Simulation summary

Formula, Space group, Method, G-modulus [GPa], Elastic modulus (E) [GPa]
BiLi2Se3, P-1, r²SCAN, 9, 23
IrNaO8S2, C2/m, r2SCAN+rVV10, 34, 84
Ca10O24P6Se, P-3, r²SCAN, 45, 116
Ge2NiRh, Pmc2_1, r²SCAN, 69, 182